First-principles data

Sn$_{3}$As$_{4}$ [No. 164] by r2SCAN+rVV10 => formation energy 0.0 eV per atom
Ca$_{11}$La$_{3}$Sm$_{2}$O$_{14}$ [No. 123] by r2SCAN0 (remark: 4f moments left out) => largest atomic moment 0.15 μB, magnetisation 0.00 T
Cu$_{3}$VO$_{5}$ [No. 12] by r2SCAN+U => volume 12 Å³ per atom
Ba$_{2}$AgAu$_{6}$ [No. 63] by DFT-r2SCAN => density 12.61 g/cm³, energy above competing phases 94 meV/atom, cohesive energy 3.54 eV/atom, states at Fermi level 0.37 per eV per atom
Zn$_{2}$BeSe$_{3}$ [No. 144] by r2SCAN+rVV10 => formation energy -0.9 eV per atom
Sc2SbS7 [C2] by r2SCAN+rVV10 => formation energy -1.1 eV per atom
Co$_{6}$B [No. 125] by DFT-r2SCAN => volume 10 Å³ per atom
Ni3HfO5 [P21/m] by r2SCAN+U => largest atomic moment 1.67 μB, magnetisation 0.00 T, lead of parallel spins over the best other order -96 meV per magnetic atom